DFT-r2SCAN run on (Mg, Hf)-codoped w-AlN with Mg on 16.7% and Hf on 16.7% of cation sites, (0001) film at -2% biaxial strain, one quasi-random Al32Mg8Hf8N48 cell, single domain (remark: not checked against measurements) finished: elastic constant C11 = 333 GPa, elastic constant C12 = 154 GPa, elastic constant C13 = 121 GPa, elastic constant C33 = 286 GPa, elastic constant C44 = 88 GPa
HSE06 on r²SCAN geometries run on amorphous indium zinc oxide with an atomic In:Zn ratio of 5:1, O atom (bonded to 4 In; 3.10 Å from the defect) at interstitial H (charge +1; as a hydroxyl; nearest metals Zn at 2.2 Å, In at 2.5 Å, In at 2.5 Å, Zn at 2.7 Å and In at 2.8 Å) (remark: such values missed their lab check; a learned potential made the glass) finished: quadrupole coupling C_Q of ¹⁷O = 1.90 MHz
PW6B95-D3(BJ)//ωB97X-D3(BJ) run on the reactant complex of the gas-phase reaction Si(CH3)3(N(CH3)2) + HOSiH2OSiH2OH → Si(CH3)3(OSiH2OSiH2OH) + HN(CH3)2, singlet; second reactant: a molecular model of a pair of neighbouring silanols; surface modeled: silica (remark: not checked against measurements) finished: enthalpy at 298 K relative to the separated reactants = -46.1 kJ/mol
HSE06 on r²SCAN+rVV10 geometries run on a free-standing (010) film of 6 cation layers cut from monoclinic (P21/c) Hf0.5Zr0.5O2, Hf and Zr in alternate planes, with 2 HCl taken up on each face per 27 Å² cell (remark: not checked against measurements; sensitive to the arrangement of H; the k-mesh can miss a band edge) finished: electron affinity (from the bulk band edge, mean of both faces) = 3.87 eV
r²SCAN+rVV10 run on M-phase (P21/c) HfO2 (-111) film with 8 layers of metal ions and vacuum on both sides, with 4 H2O taken up on each face per 44 Å² cell (remark: not checked against measurements; some molecules are loosely bound and turn easily; sensitive to the arrangement of H; the k-mesh can miss a band edge) finished: electron affinity (from the bulk band edge, mean of both faces) = 0.92 eV
CCSD(T)//ωB97X-D3(BJ) run on gas-phase protolysis IrCp(CO)2 + HCl → IrCl(CO)2 + CpH (remark: the same calculation in ωB97M-V missed its lab check on activation energies; a lower saddle may exist; its basis overbinds saddles with such heavy atoms, so the barrier is probably too low) finished: activation enthalpy at 298 K (from separated reactants, singlet path) = 145.6 kJ/mol
RPBE on r²SCAN geometries run on surface formed when 1.7 Cl atoms per nm² are added to clean Si(100) with p(2×2) dimer buckling, recoil ejection of SiCl from the surface, kick along the outward normal to the group SiCl as a whole, which has 3 Si-Si bonds to the surface and whose Si lies 1.93 Å below the highest atom, 1.18 nm² cell at 0 K (remark: the same calculation in r2SCAN missed its lab check on differences between elements' cohesive energies) finished: frozen-atom removal energy (to take neutral SiCl far away with every atom frozen) = 5.16 eV
TASK on r²SCAN geometries run on 4H-SiC (P63mc) doped with 7.6×10²⁰ cm⁻³ Ge (1.56% of the C sublattice), periodic array of neutral dopants, site beside 4 Si (quasi-cubic), at the undoped r2SCAN lattice, site symmetry 3m, no spin-orbit coupling (remark: not checked against measurements; another form is close in energy, and other methods may prefer it) finished: shift of the conduction band edge on doping (aligned at the host's cores) = -0.015 eV, spectral weight kept by the conduction band edge = 88 %, share of the conduction band edge on Ge = 1.3 %